Simulation summary

r2SCAN meta-GGA gives the Th-Ni compound Th7Ni3 (space group P63mc) an E_f of -0.26 eV per atom.

r2SCAN meta-GGA gives Ca2NiAlO5 (space group Ima2) a mean atomic volume of 11.5 Å³/atom.

r2SCAN+U gives Ti2VO4 (space group C2/m) a magnetization of 0.00 T and a FM stabilisation energy against the most favourable competing order of -129 meV per magnetic atom.

r2SCAN meta-GGA predicts that the (112) surface of Ta2Ge (space group I4/mcm) has a vacuum work function of 4.15 eV.

r2SCAN+rVV10 gives chalcopyrite BeSnAs2 (space group I-42d) a r2SCAN phonon thermal conductivity in the a direction at 300 K from Boltzmann transport theory of 26.34 W m⁻¹ K⁻¹, a b-axis lattice thermal conductivity at 300 K from the Boltzmann transport equation with r2SCAN of 26.34 W m⁻¹ K⁻¹, a c-axis lattice thermal conductivity at 300 K from the Boltzmann transport equation with r2SCAN of 23.02 W m⁻¹ K⁻¹, a phonon mean free path at 50% cumulative lattice thermal conductivity at 300 K (BTE, r2SCAN) of 241.8 nm, an average LTC at 300 K excluding isotope scattering, from r2SCAN Boltzmann transport calculations of 26.94 W m⁻¹ K⁻¹ and a four-phonon contribution to the total scattering rate of heat-carrying phonons at 300 K (BTE, r2SCAN) of 7.6 %.

r2SCAN meta-GGA predicts that Sc2VIr5B2 (scandium vanadium iridium boride) (space group P4/mbm) has a magnetic moment per atom of 0.00 μB per atom.

r2SCAN meta-GGA gives a (11-20) slab of Mn2Co3Si (manganese cobalt silicide) (space group P-3m1) a vacuum work function of 4.63 eV.

r2SCAN meta-GGA gives Ho3CoO6 (holmium cobalt oxide) (space group R-3) (remark: 4f moments left out) a magnetic moment per atom of 0.00 μB per atom.